amorphous SiOₓ with x = 1.75 (modelled as Si40O70), reaction Si-Si + HCl → Si-Cl + H-Si of one molecule with one Si-Si bond, at one 2.3 Å bond picked for a low product, with the attacked Si bonded to 3 O and 1 Si, and the leaving Si to 3 O and 1 Si at angles of 110°, 110° and 111° to the bond, before the molecule comes by r²SCAN+rVV10 (remark: the glass is a bond-switching model) -> Bader charge of the attacked Si 2.63 e, Bader charge of the leaving Si 2.29 e
In2O3 with an amorphous structure, O atom (bonded to 4 In; 3.35 Å from the defect) at an O vacancy holding two H (charge 0; as two H on metals; the missing O was bonded to 4 In; nearest metals In at 2.1 Å, In at 2.2 Å, In at 2.4 Å, In at 2.9 Å and In at 3.9 Å) by DFT (r2SCAN) (remark: not checked against measurements; a learned potential made the glass; with the core hole its sign may differ) -> initial-state O 1s binding-energy shift (relative to its element's mean in the defect-free film) -0.28 eV, initial-state O 1s binding-energy shift (relative to the same atom without the defect) -0.12 eV